Simulation summary

- BaZrGeO5 [#15], neutral Ba vacancy, 32-atom cell, chemical potentials of the pure elements: r2SCAN formation energy 10.13 eV
- Ba2UMnS2O4 [I4/mmm]: r2SCAN (remark: doubtful) highest phonon frequency at q = 0 for the cell used in the calculation 634.2 1/cm
- CaAl2Se4(100) [#97], 14.9 Å thick: HSE06 E_vac − E_VBM 6.79 eV
- 6H-barium ruthenate, K replacing Ba (site 1 of 2), 1 in every 6 substituted: r2SCAN average DOS within approximately ±0.4 eV of the Fermi level 0.647 states/eV per atom
- MgCdZn2Si2O8 [#6]: vdW-DF harmonic mean of the directional hole effective masses 1.989 m_0
- Sc4BiSbS2 [#15]: vdW-DF3-opt2 V/N 21.7 Å³/atom
- Sr2Sn, (001)-oriented slab, thickness ≈ 10 Å, Eu substituted for the outermost Sr: HISS largest atomic spin magnetic moment 7.020 μ_B
- In4Se3S2 [#12]: HISS average DOS within approximately ±0.4 eV of the Fermi level 0.197 states/eV per atom
- KInO2 [#194]: r2SCAN (remark: doubtful) harmonic mean of the directional hole effective masses 1.750 m_0
- Au3VSe4 [#215], Cl replacing Se, 1 in every 16 substituted: PBEsol substitution energy E_sub 0.22 eV
- Zr2N [#141], As replacing N, 1 in every 10 substituted: HSE06 (remark: doubtful: it includes the strain energy of another functional's geometry) substitution energy E_sub 3.76 eV
- Nb12Al3Sn [Pmmm], neutral Nb vacancy (site 5 of 5), 32-atom cell: r2SCAN mean outward NN displacement Δr around the defect 0.015 Å, maximum host-atom displacement 0.222 Å